Calculated properties

At the r²SCAN level, Ga2InHf (space group #139) shows a calculated density of 9.74 g cm⁻³, an energy relative to competing phases of 28 meV/atom, an E_coh per atom of 3.96 eV/atom and an electronic DOS g(E_F) of 0.26 per eV per atom. At the r²SCAN level, Zn2MgP2 (space group #164) shows a calculated density of 4.18 g cm⁻³, an energy relative to competing phases of -27 meV/atom and an E_coh per atom of 2.77 eV/atom. At the r2SCAN+U level, Li10Fe6V(PO4)8 (space group P1) shows a calculated density of 3.42 g cm⁻³ and an energy relative to competing phases of 22 meV/atom. At the r²SCAN level, LiBe4H21B4 (space group #82) shows a calculated density of 0.34 g cm⁻³ and an E_coh per atom of 3.14 eV/atom.